Simulation summary

β-ZrF4(100) with one added ZrF4 unit, reaction Zr* + 4 F* + 4 CH3COOH(g) → Zr(CH3COO)4(g) + 4 HF(g) at the added Zr atom (originally bonded to 6 F), 1.54 nm² cell
functional: rev-vdW-DF2//r2SCAN+rVV10
remark: r2SCAN+rVV10 missed its lab check on which materials etch
overall reaction energy per atom removed: 2.00 eV

ScF3(100) at its fivefold site, reaction Sc* + 3 F* + 2 H2O(g) → Sc vacancy + ScF(OH)2(g) + 2 HF(g) at a top Sc atom (originally bonded to 5 F), 1.62 nm² cell
functional: HSE06-D3(BJ)//r2SCAN+rVV10
remark: r2SCAN+rVV10 missed its lab check on which materials etch; includes a rearrangement of the surface; the vacancy's form may be peculiar to r2SCAN+rVV10
overall reaction energy per atom removed: 7.00 eV

α-AlF<sub>3</sub>(01-12), six-coordinated site, reaction Al* + 3 F* + TMEDA(g) → Al vacancy + AlF3(TMEDA)(g) (TMEDA = tetramethylethylenediamine) at a top Al atom (originally bonded to 6 F), surface unit cell of 1.92 nm²
functional: ωB97M-V//r2SCAN+rVV10
remark: not checked against measurements
overall reaction energy per atom removed: 3.28 eV

bare β-Ga2O3(010), reaction Ga* + 3 HCl(g) + 2 PEt3(g) → Ga vacancy holding 3 H + GaCl3(PEt3)2(g) at a top Ga atom (originally bonded to 3 O), 1.37 nm² cell
functional: r2SCAN+rVV10
remark: not checked against measurements; the surface is metastable, as it has a lower form
overall reaction energy per atom removed: -6.38 eV

surface-fluorinated monoclinic HfO<sub>2</sub>(-111) (F coverage: 18.3 atoms/nm²), reaction Hf* + 4 F* + 2 THF(g) → Hf vacancy + HfF4(THF)2(g) at a top Hf atom (originally bonded to 6 F; already out on the surface, 6.3 Å from its lattice site), on a reconstructed surface, cell area 1.31 nm²
functional: ωB97M-V//r2SCAN+rVV10
remark: not checked against measurements; the surface has many rebuilt forms, and lower ones may exist; the surface is metastable, as it has a lower form
overall reaction energy per atom removed: 0.51 eV

bulk solid phase of LaCl<sub>3</sub> [P63/m], etch reaction LaCl3(s) + 3 HCOOH(g) → La(HCOO)3(g) + 3 HCl(g)
functional: HSE06-D3(BJ)//r2SCAN+rVV10
remark: only r2SCAN+rVV10 has a lab check's verdict
overall reaction energy per atom removed: 3.43 eV

anatase TiO<sub>2</sub>(101) fluorinated to 10.3 F per nm², reaction Ti* + 4 F* + 4 HNMe2(g) → Ti vacancy + Ti(NMe2)4(g) + 4 HF(g) at a top Ti atom (originally bonded to 4 O and 2 F), surface unit cell of 1.16 nm²
functional: RPBE//r2SCAN+rVV10
remark: r2SCAN+rVV10 missed its lab check on which materials etch
overall reaction energy per atom removed: 5.82 eV

bulk SnO2 [P42/mnm], etch reaction SnO2(s) + 4 CF3COOH(g) → Sn(CF3COO)4(g) + 2 H2O(g)
functional: r2SCAN+rVV10
overall reaction energy per atom removed: 0.53 eV